First-principles data

| crystal | theory | remark | refractive index (1550 nm) |
|---|---|---|---|
| GeSbS glass (atomic ratio Ge:Sb:S = 24:36:40) | r2SCAN with HSE06's shift | a learned potential made the glass | 3.884 |
| GaGeSe glass (atomic ratio Ga:Ge:Se = 13:25:62) | r2SCAN with HSE06's shift | a learned potential made the glass | 2.606 |